{"compound": "PtCu", "space_group": "P4/mmm", "system": "at 3 GPa", "method": "GGA-PBE", "volume [Å³ per atom]": 13.8}
{"compound": "Cr6ZnGeC2", "space_group": "P4/mmm", "method": "GGA-PBEsol", "volume [Å³ per atom]": 11.1}
{"compound": "NbW2CN2", "space_group": "P-6m2", "method": "GGA-PBEsol", "density of states within about 0.2 eV of the Fermi level [states/eV per atom]": 0.295, "shear modulus (Hill average) [GPa]": 251.7, "Young's modulus (Hill average) [GPa]": 620.6, "elastic constant C11 [GPa]": 707.3, "elastic constant C12 [GPa]": 204.3, "elastic constant C13 [GPa]": 202.9}
{"compound": "In4Al2N5Sb", "space_group": "Cm", "method": "optB88-vdW", "density of states within about 0.4 eV of the Fermi level [states/eV per atom]": 0.228}
{"compound": "In2S3", "space_group": "Cc", "method": "PBE+D3(BJ)", "calculated smallest direct gap [eV]": 1.648, "lab value": "In2S3 (β, I41/amd): smallest direct gap 2.03 eV (300 K, optical)"}
{"compound": "MoSTe", "space_group": "R3m", "system": "+2% uniaxial strain along [1-100]", "method": "optB88-vdW", "calculated smallest direct gap [eV]": 1.216}
{"compound": "TiRu3Al6", "space_group": "Amm2", "method": "MS2", "density of states within about 0.2 eV of the Fermi level [states/eV per atom]": 0.369}
{"compound": "YScInN3", "space_group": "Imm2", "method": "MACE-MPA-0+D3(BJ) (machine-learned potential)", "volume [Å³ per atom]": 12.8}
{"compound": "Mg2Cu3Au", "space_group": "R-3m", "method": "LDA", "volume [Å³ per atom]": 14.6}
{"compound": "Sn2ScNbO6", "space_group": "P4/mmm", "method": "GGA-PBE", "remark": "doubtful", "hole mass (harmonic mean over directions) [m_e]": 0.376}
{"compound": "Pt5PdGe2Si", "space_group": "Amm2", "system": "+3% uniaxial strain along [010]", "method": "GGA-PBEsol", "calculated band gap [eV]": 0.00}
{"compound": "ordered Ge0.25Si0.75O2", "space_group": "P3", "system": "under biaxial strain of +2% in the (10-10) plane", "method": "HSE06@PBE", "calculated smallest direct gap [eV]": 6.197}
{"compound": "ZrBr4", "space_group": "P2/c", "system": "under biaxial strain of -1.5% in the (001) plane", "method": "PET-OMat-S+D3(BJ) (machine-learned potential)", "volume [Å³ per atom]": 31.8}
{"compound": "IrPd2NiGe2", "space_group": "P-4m2", "system": "uniaxially strained by +2.4% along [100]", "method": "r²SCAN", "density of states within about 0.2 eV of the Fermi level [states/eV per atom]": 0.339, "energy relative to the unstrained cell [meV/atom]": 2.748, "uniaxial stress, positive in tension [GPa]": 2.701}
{"compound": "ThCr2Si2-type BaNi2As2", "method": "GGA-PBEsol", "density of states at the Fermi level [states/eV per atom]": 0.768}
{"compound": "Cs4ZnCl6", "space_group": "Im-3m", "system": "at 4.5 GPa", "method": "GGA-PBEsol", "remark": "without LO-TO splitting", "highest zone-center phonon frequency [cm⁻¹]": 210}